Rh2P [Fm-3m], (111) surface, 15.8 Å film / DFT-PBEsol / calculated band gap 0.0 eV; vs lab value: bulk Rh2P (C1, Fm-3m): band gap = 0 eV (a metal, no gap)